{"compound": "GeBi2Sb2Te7", "space_group": "P3m1", "method": "rev-vdW-DF2", "GH [GPa]": 23.61, "polycrystalline Young's modulus (Hill) [GPa]": 58.25, "C11 [GPa]": 76.76, "C12 [GPa]": 17.91}